Relaxed structures from a DFT study of atomic H adsorbed on Si-terminated CoSi2(111) precovered with 3.4 acac per nm²

They can include metastable forms and reference structures, such as a clean host or a free molecule. Learned potentials proposed many of the starting structures, and made any amorphous part.

A slab (C25Co48H36O10Si96), relaxed in rev-vdW-DF2 with the first 72 atoms held:
215
Lattice="13.1029 0 0 -6.5515 11.3475 0 0 0 30" pbc="T T F"
Si 4.368 0 6
Si 10.919 0 6
Si 1.092 1.891 6
Si 7.643 1.891 6
Si -2.184 3.783 6
Si 4.368 3.783 6
Si 1.092 5.674 6
Si 7.643 5.674 6
Si -2.184 7.565 6
Si 4.368 7.565 6
Si -5.46 9.456 6
Si 1.092 9.456 6
Co 2.184 0 6.772
Co 8.735 0 6.772
Co -1.092 1.891 6.772
Co 5.46 1.891 6.772
Co 2.184 3.783 6.772
Co 8.735 3.783 6.772
Co -1.092 5.674 6.772
Co 5.459 5.674 6.772
Co -4.368 7.565 6.772
Co 2.184 7.565 6.772
Co -1.092 9.456 6.772
Co 5.459 9.456 6.772
Si 0 0 7.544
Si 6.551 0 7.544
Si 3.276 1.891 7.544
Si 9.827 1.891 7.544
Si 0 3.783 7.544
Si 6.551 3.783 7.544
Si -3.276 5.674 7.544
Si 3.276 5.674 7.544
Si 0 7.565 7.544
Si 6.551 7.565 7.544
Si -3.276 9.456 7.544
Si 3.276 9.456 7.544
Si 2.184 0 9.088
Si 8.735 0 9.088
Si -1.092 1.891 9.088
Si 5.46 1.891 9.088
Si 2.184 3.783 9.088
Si 8.735 3.783 9.088
Si -1.092 5.674 9.088
Si 5.459 5.674 9.088
Si -4.368 7.565 9.088
Si 2.184 7.565 9.088
Si -1.092 9.456 9.088
Si 5.459 9.456 9.088
Co 0 0 9.861
Co 6.551 0 9.861
Co 3.276 1.891 9.861
Co 9.827 1.891 9.861
Co 0 3.783 9.861
Co 6.551 3.783 9.861
Co -3.276 5.674 9.861
Co 3.276 5.674 9.861
Co 0 7.565 9.861
Co 6.551 7.565 9.861
Co -3.276 9.456 9.861
Co 3.276 9.456 9.861
Si 4.368 0 10.633
Si 10.919 0 10.633
Si 1.092 1.891 10.633
Si 7.643 1.891 10.633
Si -2.184 3.783 10.633
Si 4.368 3.783 10.633
Si 1.092 5.674 10.633
Si 7.643 5.674 10.633
Si -2.184 7.565 10.633
Si 4.368 7.565 10.633
Si -5.46 9.456 10.633
Si 1.092 9.456 10.633
Si 0.006 0 12.179
Si 6.538 -0.001 12.182
Si 3.258 1.89 12.174
Si 9.836 1.893 12.182
Si 0.007 3.775 12.182
Si 6.554 3.775 12.162
Si -3.256 5.655 12.171
Si 3.263 5.679 12.171
Si 0.01 7.56 12.177
Si 6.555 7.578 12.165
Si -3.278 9.459 12.173
Si 3.27 9.455 12.183
Co 4.343 0.001 12.937
Co 10.92 0.007 12.94
Co 1.09 1.879 12.948
Co 7.648 1.896 12.93
Co 4.354 3.779 12.945
Co -2.17 7.561 12.931
Co -2.171 3.768 12.952
Co 1.099 5.673 12.963
Co 7.658 5.665 12.95
Co 4.368 7.569 12.993
Co -5.448 9.464 12.988
Co 1.086 9.463 12.955
Si 5.465 5.662 13.546
Si 5.457 1.892 13.632
Si -4.353 7.555 13.593
Si 5.462 9.473 13.647
Si 8.742 -0.001 13.669
Si -1.081 1.88 13.728
Si 2.169 3.771 13.687
Si 8.748 3.782 13.692
Si -1.094 5.67 13.678
Si 2.171 7.569 13.692
Si -1.107 9.454 13.666
Si 2.176 0.014 13.771
Si 4.336 0.044 15.239
Si 7.676 1.888 15.237
Si 1.082 1.882 15.278
Si -2.156 3.744 15.282
Si 4.314 3.752 15.289
Si 7.66 5.635 15.293
Si 1.054 5.672 15.307
Si -2.201 7.577 15.267
Si -5.448 9.536 15.332
Si 1.048 9.466 15.292
Si 4.366 11.336 15.274
Si 4.3 7.59 15.365
Co 5.425 5.669 15.746
Co 8.701 7.568 15.812
Co 5.483 1.905 15.893
Co 5.476 9.442 15.9
Co -1.153 9.501 15.945
Co 8.725 0 15.952
Co 12.031 1.833 16.037
Co 2.134 3.767 15.965
Co 8.768 3.774 15.992
Co -1.129 5.682 15.951
Co 2.124 7.584 15.978
Co 2.185 0.045 16.163
Si 6.524 0.024 16.596
Si 6.559 3.779 16.588
Si 6.548 7.533 16.616
Si 9.841 1.886 16.678
Si 3.285 5.638 16.661
Si -3.277 5.698 16.742
Si -0.113 7.61 16.717
Si -3.297 9.451 16.681
Si 3.268 9.486 16.699
Si 3.365 1.905 16.758
Si -0.104 3.798 16.789
Si 6.504 11.306 16.875
H 2.337 0.015 17.658
H 1.242 5.991 18.009
H 1.379 2.284 18.087
O 6.281 4.296 18.208
O 6.516 7.011 18.257
O -3.551 8.784 18.282
O -3.462 6.001 18.446
O 3.772 9.671 18.402
O 3.747 1.97 18.54
O 3.641 5.663 18.453
O -0.325 7.797 18.544
O -0.338 3.893 18.642
O 6.467 10.991 18.617
H 8.29 0.209 18.683
C 1.529 6.478 18.942
C 1.63 2.754 19.04
C 2.842 6.243 19.322
H -1.643 10.389 19.316
C 3.498 10.587 19.313
C 2.948 2.535 19.42
H 8.168 2.749 19.407
C 6.766 4.331 19.42
C 0.583 7.398 19.397
C 0.597 3.576 19.5
C 6.698 6.83 19.533
C -2.998 8.771 19.469
H 1.432 10.034 19.497
C 2.072 10.923 19.542
H 6.509 2.234 19.738
C -3.111 6.273 19.675
C 5.9 11.234 19.774
H -3.254 10.858 19.858
C 7.244 3.025 19.959
H -2.31 4.333 20.03
H 7.562 8.712 20
C -2.486 10.076 19.971
C 4.525 11.206 20.035
C 6.844 5.55 20.098
C -2.892 7.566 20.169
H 5.815 8.641 20.234
C 6.747 8.066 20.365
H 8.464 0.13 20.477
H 4.254 3.792 20.542
H 1.069 0.915 20.55
C 10.171 5.074 20.555
C 3.475 6.674 20.606
H 3.708 7.753 20.558
C 3.626 2.899 20.7
H 9.196 4.602 20.739
H 4.422 6.139 20.747
C 0.519 7.992 20.772
H -0.208 8.809 20.795
C 0.308 0.196 20.887
C 0.425 4.097 20.892
H -0.216 4.984 20.882
H 10.767 0.347 20.963
H 4.303 2.078 20.984
H 7.464 3.058 21.035
H -2.148 10.028 21.015
H 1.498 8.374 21.091
H 7.101 5.518 21.158
H -2.549 7.63 21.203
H -5.71 10.626 21.189
H 1.387 4.356 21.351
H 6.901 7.845 21.43
H 2.926 3.084 21.522
H -0.053 3.327 21.524
H -2.482 5.335 21.523
H 2.816 6.506 21.469
H 0.216 7.227 21.507
H -0.214 0.586 21.773

A slab (C25Co48H36O10Si96), relaxed in rev-vdW-DF2 with the first 72 atoms held:
215
Lattice="13.1029 0 0 -6.5515 11.3475 0 0 0 30" pbc="T T F"
Si 4.368 0 6
Si 10.919 0 6
Si 1.092 1.891 6
Si 7.643 1.891 6
Si -2.184 3.783 6
Si 4.368 3.783 6
Si 1.092 5.674 6
Si 7.643 5.674 6
Si -2.184 7.565 6
Si 4.368 7.565 6
Si -5.46 9.456 6
Si 1.092 9.456 6
Co 2.184 0 6.772
Co 8.735 0 6.772
Co -1.092 1.891 6.772
Co 5.46 1.891 6.772
Co 2.184 3.783 6.772
Co 8.735 3.783 6.772
Co -1.092 5.674 6.772
Co 5.459 5.674 6.772
Co -4.368 7.565 6.772
Co 2.184 7.565 6.772
Co -1.092 9.456 6.772
Co 5.459 9.456 6.772
Si 0 0 7.544
Si 6.551 0 7.544
Si 3.276 1.891 7.544
Si 9.827 1.891 7.544
Si 0 3.783 7.544
Si 6.551 3.783 7.544
Si -3.276 5.674 7.544
Si 3.276 5.674 7.544
Si 0 7.565 7.544
Si 6.551 7.565 7.544
Si -3.276 9.456 7.544
Si 3.276 9.456 7.544
Si 2.184 0 9.088
Si 8.735 0 9.088
Si -1.092 1.891 9.088
Si 5.46 1.891 9.088
Si 2.184 3.783 9.088
Si 8.735 3.783 9.088
Si -1.092 5.674 9.088
Si 5.459 5.674 9.088
Si -4.368 7.565 9.088
Si 2.184 7.565 9.088
Si -1.092 9.456 9.088
Si 5.459 9.456 9.088
Co 0 0 9.861
Co 6.551 0 9.861
Co 3.276 1.891 9.861
Co 9.827 1.891 9.861
Co 0 3.783 9.861
Co 6.551 3.783 9.861
Co -3.276 5.674 9.861
Co 3.276 5.674 9.861
Co 0 7.565 9.861
Co 6.551 7.565 9.861
Co -3.276 9.456 9.861
Co 3.276 9.456 9.861
Si 4.368 0 10.633
Si 10.919 0 10.633
Si 1.092 1.891 10.633
Si 7.643 1.891 10.633
Si -2.184 3.783 10.633
Si 4.368 3.783 10.633
Si 1.092 5.674 10.633
Si 7.643 5.674 10.633
Si -2.184 7.565 10.633
Si 4.368 7.565 10.633
Si -5.46 9.456 10.633
Si 1.092 9.456 10.633
Si 3.284 1.887 12.175
Si 9.856 1.857 12.176
Si -0.026 3.789 12.182
Si 6.518 3.77 12.164
Si -3.259 5.69 12.165
Si 3.297 5.668 12.184
Si 0.002 7.562 12.184
Si 6.526 7.568 12.181
Si -3.302 9.456 12.182
Si 3.291 9.45 12.194
Si 0 11.308 12.173
Si 6.521 11.335 12.178
Co 7.634 1.849 12.897
Co 1.075 1.888 12.899
Co 1.094 5.68 12.93
Co 7.634 5.689 12.909
Co -2.185 7.578 12.942
Co 7.593 9.448 12.939
Co -2.179 11.339 12.932
Co 4.37 3.764 13.032
Co 10.906 3.793 13.007
Co 4.378 7.568 12.981
Co 1.108 9.431 12.956
Co 4.38 11.325 13.036
Si 8.689 3.758 13.484
Si 2.168 3.785 13.614
Si -1.085 1.889 13.73
Si 5.489 1.865 13.719
Si -1.077 5.697 13.713
Si 5.473 5.666 13.716
Si -4.365 7.587 13.672
Si -1.079 9.463 13.714
Si -4.378 11.34 13.653
Si 2.194 11.339 13.711
Si 2.204 7.547 13.751
Si 5.436 9.444 13.825
Si 4.312 0 15.219
Si 1.146 1.939 15.184
Si 7.746 1.98 15.201
Si 7.72 5.711 15.208
Si 7.59 9.459 15.249
Si 1.167 5.621 15.25
Si 4.414 7.532 15.303
Si -2.11 7.64 15.262
Si 1.148 9.38 15.253
Si 4.556 3.634 15.4
Si -1.977 3.77 15.36
Si 4.297 11.333 15.399
Co 8.915 3.856 15.663
Co 2.341 3.735 15.856
Co -4.484 11.331 15.939
Co 8.562 0.039 15.971
Co -0.971 1.823 16.045
Co 5.66 1.752 16.013
Co 5.528 5.615 16.007
Co -1.011 5.716 16.011
Co -4.293 7.617 15.958
Co 2.242 7.49 16.116
Co -1.015 9.577 16.07
Co 5.409 9.395 16.194
Si 9.863 1.952 16.623
Si 6.653 7.47 16.589
Si -0.001 7.614 16.648
Si -3.262 9.523 16.628
Si 3.31 1.752 16.678
Si 6.816 3.795 16.665
Si -3.224 5.73 16.659
Si 0.155 3.806 16.758
Si 3.341 5.581 16.808
Si 3.179 9.492 16.795
Si 0.315 0.439 17.267
H 2.519 7.137 17.571
Si -0.313 10.771 17.819
O 5.628 1.054 17.947
O 6.126 10.272 18.011
O 1.357 11.095 17.976
O 9.589 1.976 18.297
O 7.151 3.48 18.331
O 9.431 5.26 18.284
C 4.235 1.261 18.398
O 0.77 4.116 18.424
O 3.552 5.319 18.546
C 2.455 10.268 18.536
H 4.691 3.337 18.834
H -1.153 6.01 18.811
O 0.715 1.159 18.854
H -4.273 7.847 18.893
H 4.746 8.353 19.035
H 1.21 8.516 18.979
C 3.766 0.093 19.199
C 10.106 1.15 19.246
H 6.377 7.731 19.191
C 4.162 2.494 19.294
C 8.796 5.771 19.315
C 6.23 9.865 19.266
C 3.345 11.167 19.329
H 3.105 2.784 19.396
C 0.595 5.011 19.365
O -0.695 10.32 19.432
H 2.74 0.136 19.541
C 1.94 9.174 19.468
C 7.422 3.721 19.577
C 5.695 8.518 19.57
C -0.789 5.432 19.689
C 3.049 5.499 19.738
C -3.967 7.159 19.71
H -1.342 2.392 19.765
H -1.474 4.577 19.782
H -2.877 7.275 19.79
H 2.788 8.544 19.776
C -1.981 10.534 19.807
H 6.725 1.741 20.037
C 7.935 4.949 20.035
C 0.653 0.635 20.05
C 1.691 5.535 20.066
H 3.83 10.678 20.178
C 10.895 1.922 20.259
H 4.573 2.292 20.296
C 6.761 10.678 20.267
H 5.032 6 20.402
H 1.479 9.611 20.368
C 7.178 2.599 20.543
H -0.829 6.066 20.586
H 8.652 7.456 20.649
H 10.276 2.741 20.663
H 5.559 8.383 20.652
C 4.081 5.647 20.821
H 8.136 2.278 20.981
H 0.837 2.564 20.959
H 1.455 5.991 21.031
H -2.004 8.718 20.965
C -2.379 9.749 21.017
H 11.236 1.29 21.089
H 7.747 5.208 21.081
C 1.1 1.518 21.173
H -3.469 9.744 21.153
H 2.198 1.473 21.276
H 4.269 4.664 21.287
H 6.756 10.293 21.286
H 6.539 2.931 21.379
H 3.735 6.325 21.615
H -1.92 10.212 21.907
H 0.654 1.207 22.127

A slab (C25Co48H36O10Si96), relaxed in rev-vdW-DF2 with the first 72 atoms held:
215
Lattice="13.1029 0 0 -6.5515 11.3475 0 0 0 30" pbc="T T F"
Si 4.368 0 6
Si 10.919 0 6
Si 1.092 1.891 6
Si 7.643 1.891 6
Si -2.184 3.783 6
Si 4.368 3.783 6
Si 1.092 5.674 6
Si 7.643 5.674 6
Si -2.184 7.565 6
Si 4.368 7.565 6
Si -5.46 9.456 6
Si 1.092 9.456 6
Co 2.184 0 6.772
Co 8.735 0 6.772
Co -1.092 1.891 6.772
Co 5.46 1.891 6.772
Co 2.184 3.783 6.772
Co 8.735 3.783 6.772
Co -1.092 5.674 6.772
Co 5.459 5.674 6.772
Co -4.368 7.565 6.772
Co 2.184 7.565 6.772
Co -1.092 9.456 6.772
Co 5.459 9.456 6.772
Si 0 0 7.544
Si 6.551 0 7.544
Si 3.276 1.891 7.544
Si 9.827 1.891 7.544
Si 0 3.783 7.544
Si 6.551 3.783 7.544
Si -3.276 5.674 7.544
Si 3.276 5.674 7.544
Si 0 7.565 7.544
Si 6.551 7.565 7.544
Si -3.276 9.456 7.544
Si 3.276 9.456 7.544
Si 2.184 0 9.088
Si 8.735 0 9.088
Si -1.092 1.891 9.088
Si 5.46 1.891 9.088
Si 2.184 3.783 9.088
Si 8.735 3.783 9.088
Si -1.092 5.674 9.088
Si 5.459 5.674 9.088
Si -4.368 7.565 9.088
Si 2.184 7.565 9.088
Si -1.092 9.456 9.088
Si 5.459 9.456 9.088
Co 0 0 9.861
Co 6.551 0 9.861
Co 3.276 1.891 9.861
Co 9.827 1.891 9.861
Co 0 3.783 9.861
Co 6.551 3.783 9.861
Co -3.276 5.674 9.861
Co 3.276 5.674 9.861
Co 0 7.565 9.861
Co 6.551 7.565 9.861
Co -3.276 9.456 9.861
Co 3.276 9.456 9.861
Si 4.368 0 10.633
Si 10.919 0 10.633
Si 1.092 1.891 10.633
Si 7.643 1.891 10.633
Si -2.184 3.783 10.633
Si 4.368 3.783 10.633
Si 1.092 5.674 10.633
Si 7.643 5.674 10.633
Si -2.184 7.565 10.633
Si 4.368 7.565 10.633
Si -5.46 9.456 10.633
Si 1.092 9.456 10.633
Si 13.089 0.001 12.178
Si 3.274 1.872 12.168
Si 9.829 1.893 12.18
Si -0.013 3.779 12.173
Si 6.575 3.769 12.167
Si -3.265 5.668 12.178
Si 3.275 5.677 12.165
Si 0.005 7.556 12.184
Si 6.556 7.576 12.178
Si -3.276 9.459 12.178
Si 3.278 9.453 12.181
Si 0.01 11.343 12.185
Co 4.377 0.001 12.928
Co 10.907 -0.001 12.939
Co 4.388 3.763 12.933
Co 7.659 5.674 12.941
Co -2.179 7.566 12.928
Co -5.461 9.467 12.934
Co 1.08 1.883 12.957
Co 7.652 1.879 12.952
Co -2.177 3.783 12.964
Co 1.093 5.664 12.997
Co 4.373 7.559 12.984
Co 1.094 9.455 12.953
Si 2.202 3.76 13.55
Si 5.471 5.654 13.581
Si 2.19 0.011 13.705
Si 5.467 1.889 13.695
Si 11.997 1.882 13.69
Si 8.733 3.781 13.679
Si -1.106 5.681 13.7
Si -4.37 7.57 13.672
Si 2.184 7.57 13.663
Si -1.089 9.453 13.685
Si 5.456 9.472 13.698
Si 2.185 11.34 13.721
Si 4.385 0.007 15.224
Si -2.213 7.574 15.237
Si -5.477 9.52 15.243
Si 10.888 0.026 15.274
Si 1.04 1.839 15.314
Si 7.647 1.879 15.282
Si 4.361 3.767 15.267
Si 10.869 3.809 15.309
Si 7.63 5.728 15.286
Si 4.371 7.66 15.349
Si 1.072 9.452 15.294
Si 1.013 5.717 15.364
Co 2.125 3.782 15.751
Co 5.424 5.694 15.795
Co 8.68 3.818 15.948
Co 2.19 7.564 15.921
Co 2.214 0.017 16.026
Co 5.461 1.906 15.996
Co 11.947 1.906 15.968
Co -1.157 5.71 15.991
Co -4.401 7.639 15.953
Co -1.126 9.468 15.978
Co 5.457 9.531 15.991
Co 2.173 11.317 16.024
Si 3.271 1.93 16.635
Si 3.265 5.647 16.579
Si -3.278 9.449 16.645
Si 6.534 0.016 16.674
Si -0.003 3.766 16.686
Si 6.53 3.822 16.741
Si 9.718 5.74 16.735
Si -0.03 7.609 16.725
Si 6.534 7.622 16.669
Si 0.044 0.008 16.784
Si 9.703 1.933 16.773
Si 3.261 9.454 16.84
H -3.972 10.855 17.478
H -2.047 4.094 18.031
H 11.128 0.415 18.076
O 3.317 5.001 18.179
O 2.98 2.324 18.284
O 6.253 6.922 18.254
O 6.337 4.144 18.436
O 0.553 7.821 18.408
O 0.35 3.79 18.483
O 0.36 0.051 18.585
O 9.405 2.023 18.614
O 9.475 5.887 18.563
O 3.291 9.133 18.588
H -1.515 9.625 18.737
C 11.356 0.874 19.041
C -1.774 4.572 18.973
H -4.854 8.441 19.285
C 0.308 8.746 19.322
C -0.46 4.346 19.357
C -2.727 5.487 19.423
C 6.798 6.914 19.444
C 12.656 0.624 19.452
C 10.319 1.691 19.49
C 3.437 2.436 19.502
C 3.389 4.931 19.475
H 4.793 0.815 19.637
C -1.113 9.056 19.611
C 6.655 4.422 19.672
H -1.723 8.144 19.655
H 6.648 9.026 19.737
C 2.727 9.376 19.748
H 4.202 6.844 19.891
C 7.363 8.207 19.917
H 3.113 0.37 19.961
H 7.422 2.471 20.043
H 2.441 6.771 19.964
C 1.351 9.373 20.012
C 3.866 1.154 20.141
C 3.511 3.684 20.118
C 6.868 5.717 20.163
C 3.359 6.216 20.221
H -1.239 9.655 20.523
H 0.859 1.837 20.622
C 6.813 3.227 20.561
H 0.393 5.835 20.633
H 4.494 10.302 20.552
H 5.828 2.775 20.747
C 0.161 4.755 20.655
C 0.208 0.956 20.754
H 1.108 4.218 20.792
C -2.808 6.08 20.798
H -3.495 6.931 20.8
C 10.127 2.203 20.883
H 9.494 3.096 20.869
C 3.689 9.626 20.873
H 1.057 9.865 20.944
H 0.859 0.117 21.044
H 7.658 8.182 20.975
H 4.061 1.258 21.217
H 3.725 3.707 21.189
H 7.199 5.787 21.2
H -1.823 6.41 21.153
H 4.164 8.677 21.178
H 3.412 6.068 21.308
H 11.085 2.451 21.357
H 9.633 1.433 21.503
H 7.264 3.487 21.529
H -0.505 4.566 21.508
H 9.928 5.328 21.517
H -0.507 1.148 21.561
H 3.179 10.04 21.754

A slab (C25Co48H36O10Si96), relaxed in rev-vdW-DF2 with the first 72 atoms held:
215
Lattice="13.1029 0 0 -6.5515 11.3475 0 0 0 30" pbc="T T F"
Si 4.368 0 6
Si 10.919 0 6
Si 1.092 1.891 6
Si 7.643 1.891 6
Si -2.184 3.783 6
Si 4.368 3.783 6
Si 1.092 5.674 6
Si 7.643 5.674 6
Si -2.184 7.565 6
Si 4.368 7.565 6
Si -5.46 9.456 6
Si 1.092 9.456 6
Co 2.184 0 6.772
Co 8.735 0 6.772
Co -1.092 1.891 6.772
Co 5.46 1.891 6.772
Co 2.184 3.783 6.772
Co 8.735 3.783 6.772
Co -1.092 5.674 6.772
Co 5.459 5.674 6.772
Co -4.368 7.565 6.772
Co 2.184 7.565 6.772
Co -1.092 9.456 6.772
Co 5.459 9.456 6.772
Si 0 0 7.544
Si 6.551 0 7.544
Si 3.276 1.891 7.544
Si 9.827 1.891 7.544
Si 0 3.783 7.544
Si 6.551 3.783 7.544
Si -3.276 5.674 7.544
Si 3.276 5.674 7.544
Si 0 7.565 7.544
Si 6.551 7.565 7.544
Si -3.276 9.456 7.544
Si 3.276 9.456 7.544
Si 2.184 0 9.088
Si 8.735 0 9.088
Si -1.092 1.891 9.088
Si 5.46 1.891 9.088
Si 2.184 3.783 9.088
Si 8.735 3.783 9.088
Si -1.092 5.674 9.088
Si 5.459 5.674 9.088
Si -4.368 7.565 9.088
Si 2.184 7.565 9.088
Si -1.092 9.456 9.088
Si 5.459 9.456 9.088
Co 0 0 9.861
Co 6.551 0 9.861
Co 3.276 1.891 9.861
Co 9.827 1.891 9.861
Co 0 3.783 9.861
Co 6.551 3.783 9.861
Co -3.276 5.674 9.861
Co 3.276 5.674 9.861
Co 0 7.565 9.861
Co 6.551 7.565 9.861
Co -3.276 9.456 9.861
Co 3.276 9.456 9.861
Si 4.368 0 10.633
Si 10.919 0 10.633
Si 1.092 1.891 10.633
Si 7.643 1.891 10.633
Si -2.184 3.783 10.633
Si 4.368 3.783 10.633
Si 1.092 5.674 10.633
Si 7.643 5.674 10.633
Si -2.184 7.565 10.633
Si 4.368 7.565 10.633
Si -5.46 9.456 10.633
Si 1.092 9.456 10.633
Si 9.831 1.876 12.142
Si -0.011 3.794 12.14
Si 9.839 5.634 12.143
Si 3.286 5.654 12.147
Si 0.011 7.534 12.131
Si 3.303 9.423 12.139
Si -3.294 9.468 12.137
Si -0.031 11.335 12.142
Si 3.279 1.856 12.152
Si 6.559 3.745 12.15
Si 6.573 7.573 12.153
Si -6.515 11.314 12.152
Co 1.091 1.895 12.896
Co 7.643 1.846 13.036
Co 4.379 3.742 13.008
Co 10.934 3.751 13.033
Co 1.106 5.644 12.99
Co 7.661 5.631 12.997
Co -2.166 7.528 12.952
Co 4.405 7.53 13.027
Co 1.107 9.412 12.972
Co 4.405 11.301 12.992
Co -5.415 9.466 13.118
Co -2.236 11.321 13.103
Si -1.063 1.868 13.52
Si 5.475 5.652 13.55
Si 2.198 7.548 13.537
Si 8.751 7.535 13.501
Si -1.09 9.429 13.481
Si 2.207 11.314 13.477
Si 5.454 1.872 13.597
Si 2.175 3.758 13.558
Si 8.74 3.761 13.57
Si -1.089 5.679 13.581
Si 5.485 9.447 13.597
Si 2.1 0.097 13.748
Si 10.559 0.613 15.235
Si 0.809 2.344 15.187
Si 4.029 4.409 15.224
Si 0.773 6.261 15.247
Si -2.539 8.118 15.205
Si 0.707 10.07 15.198
Si 3.979 0.613 15.331
Si 7.28 2.539 15.304
Si -2.523 4.414 15.276
Si 7.264 6.253 15.275
Si 3.996 8.196 15.274
Si 7.276 10.072 15.406
Co 8.346 0.644 15.556
Co 8.357 8.153 15.606
Co -1.498 10.065 15.576
Co -1.428 2.519 15.657
Co 8.407 4.418 15.726
Co 5.066 6.309 15.707
Co 1.797 8.205 15.667
Co 5.069 10.094 15.739
Co 5.077 2.519 15.776
Co 1.836 4.331 15.762
Co -1.397 6.303 15.789
Co 1.829 0.543 16.185
Si 6.21 0.584 16.486
Si 9.497 2.467 16.546
Si -0.331 4.348 16.479
Si 2.811 10.148 16.549
Si 2.93 2.511 16.576
Si 6.242 4.392 16.617
Si -3.627 6.333 16.61
Si 2.836 6.302 16.583
Si 6.223 8.136 16.603
Si -0.37 8.283 16.62
Si -3.573 9.943 16.592
Si 12.647 0.64 16.685
H 2.289 1.206 17.573
H 4.136 4.609 17.846
H 4.081 8.444 17.791
O 6.392 0.094 18.12
O -3.379 9.108 18.115
O 9.321 2.105 18.231
O -3.479 6.227 18.336
O -0.224 8.47 18.348
O 2.531 10.25 18.337
O 12.115 0.824 18.352
O 6.491 4.361 18.406
O 2.432 6.263 18.37
O 6.42 8.033 18.428
H 0.808 2.949 18.846
C 4.307 5 18.85
C 4.259 8.791 18.805
H 4.333 1.609 19.068
C 3.312 9.715 19.239
C 5.76 0.033 19.264
C -0.898 1.759 19.286
C 5.612 4.849 19.273
C 3.233 5.783 19.288
C 5.526 8.495 19.281
C -3.768 9.095 19.353
H -5.258 10.604 19.439
C 9.719 2.183 19.472
C -3.421 6.618 19.581
C -0.473 8.88 19.558
H 5.866 2.12 19.739
C 0.448 2.282 19.659
H -3.617 11.19 19.718
C 5.138 1.297 19.763
H 1.194 1.481 19.758
C 11.053 2.221 19.917
C -4.302 10.358 19.935
C -0.832 10.18 19.97
H 7.857 3.011 20.093
C -3.663 7.903 20.078
H -2.087 5.09 20.227
H -0.439 6.827 20.165
H 8.048 1.292 20.444
C 8.581 2.259 20.44
H 9.314 4.691 20.424
H 7.094 5.891 20.385
C -3.063 5.51 20.522
H 0.401 2.875 20.584
C 6.204 5.272 20.577
C -0.316 7.822 20.613
C 3.111 10.218 20.631
C 2.846 6.075 20.698
C 5.996 8.732 20.683
H 4.724 1.187 20.776
H 1.796 5.774 20.838
H 7.001 8.316 20.812
H 2.042 10.434 20.776
H 3.665 11.164 20.77
H 11.198 2.675 20.903
H 2.902 7.157 20.903
H 6.026 9.813 20.899
H 0.695 7.877 21.049
H -1.186 10.245 21.003
H -4.465 10.279 21.018
H 6.531 4.391 21.155
H 5.496 5.839 21.19
H -3.748 7.982 21.164
H 3.464 5.526 21.418
H -1.038 7.96 21.43
H 5.315 8.273 21.414
H 3.449 9.501 21.388
H 8.914 2.478 21.464
H -3.018 5.845 21.566
